DFT-r2SCAN gives Pb substituting for As in Nb3AsSe3 (space group P63/m) (1 in 4) a substitution energy of 2.94 eV.
DFT-HSE06 predicts that Hf<sub>Ta</sub> (site 1 of 4) in Ta<sub>8</sub>Nb<sub>2</sub>C<sub>5</sub> (tantalum niobium carbide) (space group #2) (1 in 16) has a substitution energy of 0.04 eV.
r2SCAN+rVV10 predicts that a vanadium atom occupying a Zr lattice site (4-fold site) in Zr-Ni-Al compound Zr<sub>5</sub>Ni<sub>4</sub>Al (space group #83) (1 in 15) (remark: doubtful: it includes the strain energy of another functional's geometry) has a substitution energy of 0.78 eV.
vdW-DF predicts that Sn<sub>In</sub> (site 3 of 5) in In<sub>5</sub>Ga<sub>2</sub>P<sub>7</sub> (indium gallium phosphide) (space group #1) (1 in 10) (remark: doubtful: it includes the strain energy of another functional's geometry) has a substitution energy of 1.02 eV.
optB88-vdW gives Ga<sub>Si</sub> in GeSiCSn (space group #26) (1 in 8) (remark: doubtful: it includes the strain energy of another functional's geometry) a substitution energy of 0.38 eV.
DFT-HSE06 gives S substituting for C (site 2 of 2) in Hf8C3N2 (space group C2/m) (1 in 6) (remark: doubtful: it includes the strain energy of another functional's geometry) a substitution energy of 0.79 eV.
DFT-PBEsol gives Al<sub>Si</sub> in BaSiSe<sub>3</sub> (space group #12) (1 in 8) a substitution energy of 0.05 eV.
r2SCAN+D3(BJ)-ATM gives Cl<sub>B</sub> in Hf<sub>2</sub>Ru<sub>6</sub>B (hafnium ruthenium boride) (space group #225) (1 in 4) (remark: doubtful) a substitution energy of 2.23 eV.
DFT-r2SCAN predicts that a vanadium atom occupying a Mo lattice site in NbMoAlC (niobium molybdenum aluminum carbide) (space group #186) (1 in 8) has a substitution energy of -0.79 eV.
DFT-PBEsol gives Ru substituting for Pt in PtCu3 (space group Pm-3m) (1 in 8) a substitution energy of 1.92 eV.
DFT-PBEsol gives Ta substituting for Pt (site 3 of 3) in Pt3Al (space group P4/mbm) (1 in 24) (remark: doubtful: a label or description may not fit the structure that was computed) a substitution energy of -0.93 eV.
r2SCAN+rVV10 gives Cr<sub>Mg</sub> in zincblende MgSe (1 in 27) (remark: doubtful: it includes the strain energy of another functional's geometry) a substitution energy of 2.61 eV.
DFT-r2SCAN predicts that W<sub>Ta</sub> in Cr<sub>2</sub>Ta<sub>2</sub>C<sub>3</sub> (chromium tantalum carbide) (space group #2) (1 in 10) has a substitution energy of 1.64 eV.
DFT-r2SCAN predicts that W substituting for Mg (site 1 of 2) in Mg3V2O8 (space group Cmce) (1 in 6) has a substitution energy of 4.48 eV.
optB86b-vdW predicts that W<sub>Nb</sub> in Nb-Au compound NbAu<sub>2</sub> (space group #191) (1 in 9) (remark: doubtful: it includes the strain energy of another functional's geometry) has a substitution energy of 1.95 eV.
SevenNet-0 (machine-learned potential) predicts that Br<sub>Te</sub> in TiTe (titanium telluride) (space group #62) (1 in 16) has a substitution energy of 0.81 eV.
SG4 predicts that Hg<sub>Ga</sub> in Mg-Cu-Ga compound Mg<sub>2</sub>Cu<sub>3</sub>Ga (space group #194) (1 in 6) (remark: doubtful: it includes the strain energy of another functional's geometry) has a substitution energy of 0.81 eV.
PET-MAD-S 1.6 (machine-learned potential) gives Y substituting for Ba in BaZrO3 (space group I4/mcm) (1 in 8) a substitution energy of 0.73 eV.
MACE-MPA-0 (machine-learned potential) gives Hf<sub>Ta</sub> in Ta-V-Mo compound TaVMo<sub>6</sub> (space group #123) (1 in 4) a substitution energy of 0.27 eV.
DFT-r2SCAN predicts that Li substituting for Ga in Ca6MgGa (space group C2/m) (1 in 4) (remark: doubtful) has a substitution energy of 1.03 eV.
DFT-r2SCAN gives Sb<sub>Te</sub> in HgZnTe<sub>2</sub> (mercury zinc telluride) (space group #122) (1 in 16) a substitution energy of 1.24 eV.
BEEF-vdW predicts that Sn<sub>In</sub> (4-fold site) in In<sub>3</sub>O<sub>4</sub> (indium oxide) (space group #141) (1 in 12) (remark: doubtful: it includes the strain energy of another functional's geometry) has a substitution energy of 0.03 eV.
rVV10 predicts that Ru<sub>Si</sub> in orthorhombic SiSe<sub>2</sub> (1 in 12) has a substitution energy of 1.97 eV.
SevenNet-0 (machine-learned potential) gives Zr<sub>Sc</sub> in Sc-Ir-Rh compound ScIrRh<sub>6</sub> (space group #225) (1 in 4) a substitution energy of -0.49 eV.
DFT-PBEsol gives H<sub>N</sub> in Ti<sub>2</sub>ZnN (titanium zinc nitride) (space group #194) (1 in 8) a substitution energy of 4.12 eV.
DFT (LDA) gives Ni<sub>Pt</sub> in Pt-In compound Pt<sub>3</sub>In<sub>2</sub> (space group #194) (1 in 24) (remark: doubtful: it includes the strain energy of another functional's geometry) a substitution energy of 0.55 eV.
r2SCAN+rVV10 predicts that Fe<sub>Ni</sub> in Ca-Ni-Zn compound CaNi<sub>2</sub>Zn<sub>3</sub> (space group #191) (1 in 12) (remark: doubtful: it includes the strain energy of another functional's geometry) has a substitution energy of 1.12 eV.
DFT-HSE06 gives Co substituting for Rh in NbRhAs2 (space group Pnma) (1 in 8) a substitution energy of 1.44 eV.
DFT (LDA) gives Pb<sub>Al</sub> (site 6 of 6) in Al<sub>6</sub>N<sub>2</sub>P<sub>3</sub>As (space group #8) (1 in 18) (remark: doubtful: it includes the strain energy of another functional's geometry) a substitution energy of 3.22 eV.
DFT-PBEsol gives Sb<sub>Ge</sub> (site 2 of 9) in Ge<sub>9</sub>Si<sub>5</sub> (space group #8) (1 in 27) a substitution energy of 0.97 eV.
DFT-r2SCAN predicts that Si<sub>Ge</sub> in Ca<sub>3</sub>IrIn<sub>3</sub>Ge<sub>2</sub> (calcium iridium indium germanide) (space group #157) (1 in 6) has a substitution energy of 0.43 eV.
DFT-r2SCAN predicts that O<sub>N</sub> (next to 2 Nb and 4 Ti) in Ti<sub>3</sub>Nb<sub>2</sub>C<sub>2</sub>N<sub>3</sub> (space group #139) (1 in 15) has a substitution energy of -1.86 eV.